Calculated properties

| formula | space group | functional | result | measured |
|---|---|---|---|---|
| Ca3YZr2N6 | C2/m | r²SCAN | ΔHf -1.59 eV atom⁻¹ | - |
| Rb2AuVS4 | Fddd | r2SCAN+rVV10 | cell volume per atom 27.0 Å³ per atom | - |
| LaInSn2 | P4/mmm | r²SCAN | DOS at EF 0.46 per eV per atom | - |
| Ti4Au3Sn2 | C2/m | r²SCAN | ΔHf -0.40 eV atom⁻¹ | - |
| Ba6BiAs2Cl3 | C2/m | r2SCAN+rVV10 | energy above the convex hull 42 meV atom⁻¹; cohesive energy of the solid 4.12 eV atom⁻¹; mass density 4.78 g cm⁻³; formation energy per atom including spin-orbit coupling -1.956 eV atom⁻¹ | - |
| SrIrSiO6 | P312 | r²SCAN | electron effective mass 2.30 m0 | - |
| C13H10BF2N3 | Cc | r2SCAN+rVV10 | electron DOS effective mass 5.1 m0; conduction-band effective DOS at 300 K 2.9e+20 per cm³; energy separation between the two lowest conduction bands 0.15 eV; hole effective mass mp* 11 m0; density of states effective mass of holes 10 m0; effective valence band density of states (300 K) 8e+20 per cm³ | - |
| Ta2Cr3Si | P63/mmc | r²SCAN | electric field gradient Vzz at Ta -8.29 ×10²¹ V/m²; Ta quadrupolar asymmetry parameter ηQ 0.00; magnitude of CQ(Ta) 635 MHz; highest NQR transition frequency for Ta 136 MHz; electric field gradient Vzz at Cr 5.12 ×10²¹ V/m²; Cr quadrupolar asymmetry parameter ηQ 0.72 | - |
| KCuMnS3 | P2_1/m | r²SCAN | DOS at EF 0.28 per eV per atom | - |
| Mg2AgAu3 | C2/m | r²SCAN | DOS at EF 0.24 per eV per atom | - |
| Ni2ZnGa2 | P4/mbm | r²SCAN | volume-specific absorption cross-section σ_abs/V of a small sphere in H₂O (400–700 nm) 16 μm²/μm³; volume-specific absorption cross-section σ_abs/V of a small sphere in H₂O (700–1350 nm) 5.1 μm²/μm³ | - |
| Hf2ZrSb | Cmcm | r²SCAN | shear modulus μ 34.6 GPa; modulus of elasticity 94.1 GPa; Poisson's ratio (μ) 0.36; mass density 10.5 g cm⁻³; bulk modulus under hydrostatic loading 112 GPa; elastic anisotropy (universal index) 2.7 | - |
| SrPd2Au3 | P6/mmm | r²SCAN | shear modulus μ 44.2 GPa; modulus of elasticity 117 GPa; Poisson's ratio (μ) 0.33; mass density 12.3 g cm⁻³; bulk modulus under hydrostatic loading 113 GPa; elastic anisotropy (universal index) 0.11 | - |
| Li2YReN4 | C2 | r2SCAN shifted to the HSE06 gap | static refractive index n(0) 2.33; electronic dielectric constant 5.44; RI at 589 nm 2.46; optical anisotropy Δn in the long-wavelength limit 0.074; birefringence (λ = 589 nm) 0.091; Abbe number 14 | - |
| CoNi2IrAl4 | R-3m | r²SCAN | mean Bader effective charge QB of Co -1.95 e; mean Bader effective charge QB of Ni -1.34 e; mean Bader effective charge QB of Ir -3.44 e; mean Bader effective charge QB of Al 2.02 e | - |
| Pd8Al2Ge | C2/m | r²SCAN | ρλ figure of merit along the worst transport axis 14.9 ×10⁻¹⁶ Ω m² | - |
| NaPb2CeS4 | P2/m | r2SCAN+rVV10 | ΔHf -1.34 eV atom⁻¹ | - |
| Sb2Se | C2/m | r2SCAN+rVV10 | mean Bader effective charge QB of Sb 0.31 e; mean Bader effective charge QB of Se -0.62 e | - |
| Hf2Mn3Ga | P6_3/mmc | r²SCAN | electric field gradient Vzz at Hf -7.78 ×10²¹ V/m²; Hf quadrupolar asymmetry parameter ηQ 0.16; magnitude of CQ(Hf) 634 MHz; highest NQR transition frequency for Hf 136 MHz; electric field gradient Vzz at Mn -3.44 ×10²¹ V/m²; Mn quadrupolar asymmetry parameter ηQ 0.29 | - |
| RbClF4 | C2/c | HSE06 | calculated band gap 5.64 eV | - |
| Ba2Sn2Ge | C2/m | r²SCAN | calculated band gap in the presence of spin-orbit coupling 0.00 eV | - |
| LaY2In | P4/mmm | r²SCAN | n(La 5d) per atom summed over filled states 2.5; normalized first moment of the occupied La 5d projected density of states about EF -0.97 eV; n(La 4f) per atom summed over filled states 0.1; normalized first moment of the occupied La 4f projected density of states about EF -0.64 eV; n(Y 4d) per atom summed over filled states 1.9; normalized first moment of the occupied Y 4d projected density of states about EF -1.28 eV | - |
| CaLa3Co2O8 | Cm | r2SCAN+U | bulk modulus 140 GPa | - |
| Nb5O12F | Pmma | r²SCAN | mass density 5.15 g cm⁻³ | Nb5O12F (orthorhombic): density = 5.09 g/cm³ (calculated from X-ray cell) |